DFT results

Task: estimate the DFT (r2SCAN) result for the MgHfS2(10-14) surface [P6_3/mmc].
Answer: γ_surf 1.16 J/m2